First-principles data

* BaPbF6 [Cmme, no. 67]: r²SCAN+rVV10 ρ_calc 6.34 g/cc, formation energy with respect to competing phases 21 meV atom⁻¹, cohesive energy E_c 4.32 eV per atom
* Cs2Li3MgAs2 [P3m1, no. 156]: r2SCAN meta-GGA ρ_calc 2.94 g/cc, Fermi-level density of states 0.334 per eV per atom
* Na4HgTlSb [R3m, no. 160]: r2SCAN meta-GGA ρ_calc 5.26 g/cc, formation energy with respect to competing phases 60 meV atom⁻¹, cohesive energy E_c 1.70 eV per atom, Fermi-level density of states 0.28 per eV per atom
* MgHCl [P4/nmm, no. 129]: rev-vdW-DF2 ρ_calc 2.36 g/cc, formation energy with respect to competing phases 115 meV atom⁻¹
* KAlTe2 [I-42d, no. 122]: r2SCAN meta-GGA ρ_calc 3.67 g/cc, formation energy with respect to competing phases 38 meV atom⁻¹, cohesive energy E_c 3.18 eV per atom
* MgIn2GeO6 [R3, no. 146]: r2SCAN meta-GGA ρ_calc 6.33 g/cc, formation energy with respect to competing phases 63 meV atom⁻¹, cohesive energy E_c 4.78 eV per atom
* YAlH6 [R-3m, no. 166]: r²SCAN+rVV10 ρ_calc 3.03 g/cc, formation energy with respect to competing phases 34 meV atom⁻¹, cohesive energy E_c 3.14 eV per atom
* ScMgH4 [R-3m]: r2SCAN meta-GGA ρ_calc 2.28 g/cc, formation energy with respect to competing phases 50 meV atom⁻¹, Fermi-level density of states 0.22 per eV per atom
* RbVCl6 [F-43m, no. 216]: r²SCAN+rVV10 ρ_calc 2.57 g/cc, formation energy with respect to competing phases 42 meV atom⁻¹, cohesive energy E_c 3.25 eV per atom
* K2CoH5 [Immm, no. 71]: r2SCAN meta-GGA ρ_calc 2.12 g/cc, cohesive energy E_c 2.39 eV per atom
* Cs2Bi2O5 [P4/mmm, no. 123]: r2SCAN meta-GGA ρ_calc 7.10 g/cc, formation energy with respect to competing phases 89 meV atom⁻¹, cohesive energy E_c 3.48 eV per atom, Fermi-level density of states 0.12 per eV per atom
* Hg(CN)2 [I-42d, no. 122]: r²SCAN+rVV10 ρ_calc 4.28 g/cc, formation energy with respect to competing phases 585 meV atom⁻¹, cohesive energy E_c 4.58 eV per atom [measured: density 3.996 g/cm³]
* Pb4OSe3 [P21/m]: r²SCAN+rVV10 ρ_calc 8.21 g/cc, formation energy with respect to competing phases 54 meV atom⁻¹, cohesive energy E_c 3.69 eV per atom
* NaB2P2 [Pmm2, no. 25]: r2SCAN meta-GGA ρ_calc 2.08 g/cc, formation energy with respect to competing phases 264 meV atom⁻¹, cohesive energy E_c 4.25 eV per atom, Fermi-level density of states 0.24 per eV per atom
* rhombohedral Bi2Se3 [R-3m]: r²SCAN+rVV10 ρ_calc 7.48 g/cc, formation energy with respect to competing phases -72 meV atom⁻¹, cohesive energy E_c 3.08 eV per atom [measured: density 7.7 g/cm³ (293 K), cohesive energy 2.62 eV per atom (heats of formation)]
* BaIn4 [I4/mmm, no. 139]: r²SCAN+rVV10 ρ_calc 6.68 g/cc, formation energy with respect to competing phases -52 meV atom⁻¹, cohesive energy E_c 3.08 eV per atom, Fermi-level density of states 0.19 per eV per atom
* Li4IrH3 [P-6m2, no. 187]: r2SCAN meta-GGA ρ_calc 5.16 g/cc, Fermi-level density of states 0.164 per eV per atom
* CaMg2Sb2 [P-3m1, no. 164]: rev-vdW-DF2 ρ_calc 3.91 g/cc, formation energy with respect to competing phases -92 meV atom⁻¹ [measured: density 3.95 g/cm³ (Al2CaSi2 type, direct density measurement)]
* Pd3In [P4/mmm, no. 123]: DFT-LDA ρ_calc 11.87 g/cc, Fermi-level density of states 0.41 per eV per atom
* HBO2 [Cc, no. 9]: r²SCAN+D4 ρ_calc 2.68 g/cc, formation energy with respect to competing phases 54 meV atom⁻¹ [measured: HBO2 (cubic, P-43n): density 2.486 g/cm³ (298 K)]
* ScZrH6 [Pm-3, no. 200]: r2SCAN meta-GGA ρ_calc 4.23 g/cc, formation energy with respect to competing phases 71 meV atom⁻¹, cohesive energy E_c 3.43 eV per atom, Fermi-level density of states 0.19 per eV per atom
* zircon ScVO4: r²SCAN+rVV10 ρ_calc 3.81 g/cc, formation energy with respect to competing phases -81 meV atom⁻¹, cohesive energy E_c 6.61 eV per atom [measured: density 3600 kg/m³]
* RbBa3Bi4O12 [R32, no. 155]: r2SCAN meta-GGA ρ_calc 7.80 g/cc, formation energy with respect to competing phases 2 meV atom⁻¹, cohesive energy E_c 4.33 eV per atom, Fermi-level density of states 0.10 per eV per atom
* LiMgPt2Sb2 [P-4m2, no. 115]: DFT (PBEsol) ρ_calc 9.25 g/cc, Fermi-level density of states 0.48 per eV per atom